Formula, Case, Theory, Remark, Result
zircon-type HfSiO4, "(B(Si)–N(O)) defect complex, charge -1, spin 1/2, about Cs symmetry, nucleus: B with 3 O at 1.50 to 1.51 Å and 1 N at 1.55 Å, part of the defect, 1.55 Å from the atom with the most spin", HSE06 hybrid DFT, in a test radical the isotropic part was over 25% off the all-electron value, A(¹¹B) principal value (smallest in magnitude) -16.6 MHz; boron-11 HFC principal value (second largest in magnitude) -24.6 MHz; largest-magnitude principal value of A(¹¹B) -26.5 MHz; core-polarization contribution to the ¹¹B isotropic hyperfine coupling constant 1.90 MHz
clean GaAs(110) surface after uptake of 8.9 O atoms/nm², "removal of one surface atom as Ga(g), cell area 1.35 nm²", RPBE//r2SCAN+rVV10, "not checked against measurements; a rebuilt layer, which a real surface needn't reach; an upper bound", "energy of removal at the most favourable site found, using surface ligands where any are needed 4.20 eV"
reaction Hf(NH3)Cp2* → HfCp2* + NH3* on Hf/N-terminated HfN(100), -, optB88-vdW//rev-vdW-DF2, this method puts whole depositions too far uphill, reaction energy with each species adsorbed separately -0.31 eV
"amorphous Si2N2O functionalized with 1.7 NH2, 3.4 OH and 3.4 NH nm⁻², plus 6.8 adsorbed HCl nm⁻²", cell area 1.18 nm², rev-vdW-DF2//r2SCAN+rVV10, "a rebuilt layer, which a real surface needn't reach; one patch of a glass that a learned potential made; the starting surface has a lower form", "change in the vacuum level from the unmodified surface, with potentials aligned deep in the slab 1.25 eV"